Computed values

## Ba₂HfSTe₂Se (Immm)
GGA-PBEsol results
ΔHf: -1.69 eV atom⁻¹

## K2ScTlI6 (R3)
r²SCAN results
remark: doubtful: it includes the strain energy of another functional's geometry
ΔHf: -1.53 eV atom⁻¹

## SrBiFeNbO₆ (R3)
MS2 results
remark: doubtful: it includes the strain energy of another functional's geometry
ΔHf: -2.21 eV atom⁻¹

## Ti2IrAl5 (C2/m)
r²SCAN results
ΔHf: -0.45 eV atom⁻¹